{"formula": "beta-WP2", "case": "substitutional selenium on the tungsten site (SeW), 1 in 12", "xc": "PET-OMat-S (machine-learned potential)", "substitutional energy [eV]": 3.59}
{"formula": "orthorhombic CuGeO3", "case": "substitutional antimony on the copper site (SbCu), 1 in 8", "xc": "PET-OMat-S+D3(BJ) (machine-learned potential)", "remark": "not the ground state", "substitutional energy [eV]": -0.86}
{"formula": "intermetallic Ba3Ag8Ga3", "sg": "P-1, #2", "case": "substitutional calcium on the barium site (CaBa) (17-fold site), 1 in 6", "xc": "PET-OMat-S (machine-learned potential)", "substitutional energy [eV]": -0.22}
{"formula": "intermetallic SrRu2IrGa4", "sg": "R-3m, #166", "case": "substitutional platinum on the iridium site (PtIr), 1 in 4", "xc": "optB88-vdW", "remark": "doubtful: it includes the strain energy of another functional's geometry", "substitutional energy [eV]": -0.39}
{"formula": "lanthanum iron aluminum carbide (La2Fe2Al2C)", "sg": "C2/m, #12", "case": "substitutional lutetium on the lanthanum site (LuLa), 1 in 8", "xc": "DFT-HSE06", "substitutional energy [eV]": 0.02}
{"formula": "calcium aluminum oxide (CaAl2O4)", "sg": "P21/m, #11", "case": "substitutional vanadium on the calcium site, 1 in 4", "xc": "DFT-PBEsol", "substitutional energy [eV]": 4.71}
{"formula": "BeCd3S4", "sg": "P-43m", "case": "P substituting for S, 1 in 16", "xc": "DFT-HSE06", "remark": "doubtful: it includes the strain energy of another functional's geometry", "substitutional energy [eV]": 2.98}
{"formula": "rock-salt InAs", "case": "substitutional sulfur on the arsenic site (SAs), 1 in 16", "xc": "MS-PBEl", "remark": "doubtful: it includes the strain energy of another functional's geometry", "substitutional energy [eV]": -1.00}
{"formula": "Ca3AsP2", "sg": "P-62m, #189", "case": "substitutional gallium on the arsenic site (GaAs), 1 in 6", "xc": "DFT-r2SCAN", "substitutional energy [eV]": 2.08}
{"formula": "SnZnAg2S3Te", "sg": "P1, #1", "case": "substitutional phosphorus on the sulfur site (PS) (site 2 of 2), 1 in 15", "xc": "DFT-HSE06", "remark": "doubtful: it includes the strain energy of another functional's geometry", "substitutional energy [eV]": 1.87}
{"formula": "SnGeTe2", "sg": "Pm, #6", "case": "substitutional lead on the germanium site (PbGe) (site 2 of 2), 1 in 8", "xc": "r2SCAN-L", "remark": "doubtful: it includes the strain energy of another functional's geometry", "substitutional energy [eV]": -0.86}
{"formula": "Cu2B2SSe3", "sg": "C2, #5", "case": "substitutional silver on the copper site (AgCu), 1 in 8", "xc": "PET-OMat-S (machine-learned potential)", "substitutional energy [eV]": 0.58}
{"formula": "CoPdNi6", "sg": "Cmmm", "case": "Au substituting for Ni (site 3 of 3), 1 in 24", "xc": "SOGGA", "remark": "doubtful: it includes the strain energy of another functional's geometry", "substitutional energy [eV]": 0.70}
{"formula": "MoWSe2Te2", "sg": "P-3m1, #164", "case": "substitutional vanadium on the tungsten site, 1 in 6", "xc": "DFT (LDA)", "remark": "doubtful: it includes the strain energy of another functional's geometry", "substitutional energy [eV]": -0.63}
{"formula": "2H-TaSe2", "sg": "P63/mmc", "case": "Sn substituting for Ta, 1 in 8", "xc": "r2SCAN+D3(BJ)", "remark": "doubtful: the cell's symmetry or starting geometry may have kept it from a lower structure", "substitutional energy [eV]": 3.39}
{"formula": "silver copper antimonide (AgCuSb)", "sg": "P4/nmm, #129", "case": "substitutional arsenic on the antimony site (AsSb), 1 in 8", "xc": "DFT (LDA)", "remark": "doubtful: it includes the strain energy of another functional's geometry", "substitutional energy [eV]": 0.14}
{"formula": "intermetallic TiWMoAl9", "sg": "Fmm2, #42", "case": "substitutional zinc on the aluminum site (ZnAl) (next to 8 Al, 1 Mo, 1 Ti and 2 W), 1 in 27", "xc": "DFT-HSE06", "substitutional energy [eV]": -0.12}
{"formula": "Ag3PSe4", "sg": "Pmn21, #31", "case": "substitutional bismuth on the selenium site (BiSe) (site 1 of 3), 1 in 16", "xc": "N12", "remark": "doubtful: it includes the strain energy of another functional's geometry", "substitutional energy [eV]": 1.21}
{"formula": "fluorite-type NiSi2", "case": "substitutional silver on the silicon site (AgSi), 1 in 16", "xc": "DFT-HSE06", "substitutional energy [eV]": 0.59}
{"formula": "InMgSiN3", "sg": "Cc, #9", "case": "substitutional aluminum on the silicon site (AlSi), 1 in 8", "xc": "DFT-HSE06", "remark": "doubtful: it includes the strain energy of another functional's geometry", "substitutional energy [eV]": 2.74}
{"formula": "2H delafossite AlAgO2", "case": "substitutional boron on the aluminum site (BAl), 1 in 8", "xc": "r2SCAN+D3(BJ)", "substitutional energy [eV]": 4.47}
{"formula": "Sc6Mg2CO", "sg": "Fm-3m, #225", "case": "substitutional zinc on the magnesium site (ZnMg), 1 in 6", "xc": "DFT-r2SCAN", "substitutional energy [eV]": -0.74}
{"formula": "Y4Ru3Rh", "sg": "P4/mmm", "case": "Co substituting for Ru (site 2 of 3), 1 in 12", "xc": "MACE-MPA-0 (machine-learned potential)", "substitutional energy [eV]": 0.34}
{"formula": "calcium gallium oxide (Ca3GaO)", "sg": "Pm-3m, #221", "case": "substitutional cadmium on the gallium site (CdGa), 1 in 8", "xc": "r2SCAN-L", "remark": "doubtful: it includes the strain energy of another functional's geometry", "substitutional energy [eV]": 0.75}
{"formula": "magnesium boride (Mg2B)", "sg": "C2/m, #12", "case": "substitutional carbon on the boron site (CB), 1 in 18", "xc": "r2SCAN-L", "remark": "doubtful: it includes the strain energy of another functional's geometry", "substitutional energy [eV]": 0.67}
{"formula": "A15 Nb3Si", "case": "substitutional gold on the silicon site (AuSi), 1 in 8", "xc": "r2SCAN-L", "remark": "doubtful: it includes the strain energy of another functional's geometry", "substitutional energy [eV]": 1.06}
{"formula": "niobium nickel silicide (NbNi9Si2)", "sg": "P4/mmm, #123", "case": "substitutional germanium on the silicon site (GeSi), 1 in 8", "xc": "DFT-PBEsol", "substitutional energy [eV]": 0.69}
{"formula": "intermetallic ThZn4", "sg": "I4/mmm, #139", "case": "substitutional aluminum on the zinc site (AlZn) (4-fold site), 1 in 20", "xc": "DFT-HSE06", "substitutional energy [eV]": -0.46}
{"formula": "Cd2ZnSSe2", "sg": "Cmc21", "case": "Cu substituting for Zn, 1 in 6", "xc": "DFT-PBEsol", "remark": "doubtful", "substitutional energy [eV]": 1.68}
{"formula": "platinum boride (Pt2B)", "sg": "P63/mmc, #194", "case": "substitutional iridium on the platinum site (IrPt), 1 in 16", "xc": "DFT-r2SCAN", "substitutional energy [eV]": 0.30}
{"formula": "intermetallic Fe2PtNi", "sg": "I4/mmm, #139", "case": "substitutional aluminum on the iron site (AlFe), 1 in 16", "xc": "DFT-HSE06", "remark": "doubtful: it includes the strain energy of another functional's geometry", "substitutional energy [eV]": -1.41}
{"formula": "calcium iridium boride (Ca2IrB)", "sg": "R3m, #160", "case": "substitutional carbon on the boron site (CB), 1 in 13", "xc": "DFT-HSE06", "substitutional energy [eV]": 1.42}